Compound, System, Functional, Remark, Result
[Co(C2O4)(H2O)4]⁺(aq) + C2O4²⁻(aq) ⇌ [Co(C2O4)2(H2O)2]⁻(aq) + 2 H2O, "ligand, in any protonation state: oxalate", PBE0-D3(BJ)/SMD//B3LYP-D4 with 12 explicit outer waters, the same calculation in ωB97M-V/SMD missed its lab check; the method's mean absolute error on like measurements is 3.3 log units, log10 of the binding constant at 25 °C 14.2
near-interfacial O vacancy in the am-Al2O3/ZnO(11-20) heterostructure, "3.8 Å into the ZnO from interface 1, at a site bonded to 4 Zn", HSE06, one site in one model; this method missed its lab check; includes rebonding, mass-weighted displacement ΔQ between the charge states (+2/0) 12.7 amu^½ Å